Calculated properties

Crystal & Space group & Theory & Result \\
\hline
monoclinic Ca-Y-Pt compound Ca$_{2}$Y$_{3}$Pt$_{2}$ & C2/m & DFT-r2SCAN & principal EFG component V$_{zz}$ at the Ca site 2.65 ×10²¹ V/m²; EFG asymmetry parameter η at the Ca site 0.22; Ca quadrupolar coupling magnitude 2.61 MHz; highest pure quadrupole resonance frequency of calcium 0.557 MHz \\
tetragonal Pd-Zn-Al compound Pd$_{14}$ZnAl & P4/mmm & DFT-r2SCAN & principal EFG component V$_{zz}$ at the Zn site -0.38 ×10²¹ V/m²; EFG asymmetry parameter η at the Zn site 0.00; Zn quadrupolar coupling magnitude 1.13 MHz; highest pure quadrupole resonance frequency of zinc 0.340 MHz; principal EFG component V$_{zz}$ at the Al site -0.41 ×10²¹ V/m²; EFG asymmetry parameter η at the Al site 0.00 \\
tetragonal Ga$_{2}$PdNiTi$_{2}$Li$_{2}$ & P$\bar{4}$m2 & DFT-r2SCAN & principal EFG component V$_{zz}$ at the Ti site -0.172 ×10²¹ V/m²; EFG asymmetry parameter η at the Ti site 0.47; Ti quadrupolar coupling magnitude 1.03 MHz; highest pure quadrupole resonance frequency of titanium 0.215 MHz; principal EFG component V$_{zz}$ at the Ni site -0.141 ×10²¹ V/m²; EFG asymmetry parameter η at the Ni site 0.00 \\
orthorhombic UVN$_{2}$ (uranium vanadium nitride) & Pnma & DFT-r2SCAN & principal EFG component V$_{zz}$ at the V site -1.85 ×10²¹ V/m²; EFG asymmetry parameter η at the V site 0.59; V quadrupolar coupling magnitude 2.33 MHz; highest pure quadrupole resonance frequency of vanadium 0.481 MHz \\
LiSrPuCl6 & P-31c & r2SCAN+U & principal EFG component V$_{zz}$ at the Li site -0.015 ×10²¹ V/m²; EFG asymmetry parameter η at the Li site 0.22; Li quadrupolar coupling magnitude 0.015 MHz; highest pure quadrupole resonance frequency of lithium 0.007 MHz; principal EFG component V$_{zz}$ at the Sr site -0.35 ×10²¹ V/m²; EFG asymmetry parameter η at the Sr site 0.15 \\
orthorhombic Y-Ni-Ga compound Y$_{2}$Ni$_{9}$Ga & Cmmm & DFT-r2SCAN & principal EFG component V$_{zz}$ at the Y site 7.49 ×10²¹ V/m²; EFG asymmetry parameter η at the Y site 0.23; principal EFG component V$_{zz}$ at the Ga site 8.18 ×10²¹ V/m²; EFG asymmetry parameter η at the Ga site 0.76; Ga quadrupolar coupling magnitude 33.8 MHz; highest pure quadrupole resonance frequency of gallium 18.4 MHz \\
tetragonal Mg-Zn-Ga compound Mg$_{5}$ZnGa & P4/mmm & DFT-r2SCAN & principal EFG component V$_{zz}$ at the Zn site 2.30 ×10²¹ V/m²; EFG asymmetry parameter η at the Zn site 0.00; Zn quadrupolar coupling magnitude 6.79 MHz; highest pure quadrupole resonance frequency of zinc 2.04 MHz; principal EFG component V$_{zz}$ at the Ga site 3.43 ×10²¹ V/m²; EFG asymmetry parameter η at the Ga site 0.00 \\
MnCuAl2 & P4/mmm & DFT-r2SCAN & principal EFG component V$_{zz}$ at the Mn site 4.43 ×10²¹ V/m²; EFG asymmetry parameter η at the Mn site 0.00; Mn quadrupolar coupling magnitude 35.3 MHz; highest pure quadrupole resonance frequency of manganese 10.6 MHz; principal EFG component V$_{zz}$ at the Cu site 0.98 ×10²¹ V/m²; EFG asymmetry parameter η at the Cu site 0.00 \\
orthorhombic BiCr$_{2}$WO$_{8}$ (bismuth chromium tungsten oxide) & Cmmm & r2SCAN+U & principal EFG component V$_{zz}$ at the Bi site -47.0 ×10²¹ V/m²; EFG asymmetry parameter η at the Bi site 0.19; Bi quadrupolar coupling magnitude 479 MHz; highest pure quadrupole resonance frequency of bismuth 79.6 MHz; principal EFG component V$_{zz}$ at the Cr site 1.81 ×10²¹ V/m²; EFG asymmetry parameter η at the Cr site 0.11 \\
monoclinic C$_{10}$H$_{18}$FNO$_{3}$ & P2$_{1}$ & r2SCAN+rVV10 & principal EFG component V$_{zz}$ at the N site -9.95 ×10²¹ V/m²; EFG asymmetry parameter η at the N site 0.08; N quadrupolar coupling magnitude 4.92 MHz; highest pure quadrupole resonance frequency of nitrogen 3.79 MHz; principal EFG component V$_{zz}$ at the F site 27.4 ×10²¹ V/m²; EFG asymmetry parameter η at the F site 0.01 \\
ZrRh2Pd & P4/mmm & DFT-r2SCAN & principal EFG component V$_{zz}$ at the Zr site -0.54 ×10²¹ V/m²; EFG asymmetry parameter η at the Zr site 0.00; Zr quadrupolar coupling magnitude 2.32 MHz; highest pure quadrupole resonance frequency of zirconium 0.695 MHz; principal EFG component V$_{zz}$ at the Rh site -4.74 ×10²¹ V/m²; EFG asymmetry parameter η at the Rh site 0.15 \\
orthorhombic Cs$_{2}$Bi$_{2}$MnS$_{5}$ (cesium bismuth manganese sulfide) & Pnma & r2SCAN+rVV10 & principal EFG component V$_{zz}$ at the Mn site 1.58 ×10²¹ V/m²; EFG asymmetry parameter η at the Mn site 0.08; Mn quadrupolar coupling magnitude 12.6 MHz; highest pure quadrupole resonance frequency of manganese 3.77 MHz \\